Simulation summary

Within DD-PBE0 on HSE06 geometries, the Ga_Al-V_Al associate in wurtzite aluminium nitride (charge 0, spin 3/2, about Cs symmetry, nucleus: Al with 4 N at 1.87 to 1.89 Å, 1.88 Å from the atom with the most spin, mean of 2 alike) (remark: the isotropic part lacks core polarization) is found to have an isotropic ²⁷Al hyperfine coupling a of -7.32 MHz and an axial ²⁷Al hyperfine coupling b (A∥ = a + 2b) of 0.45 MHz.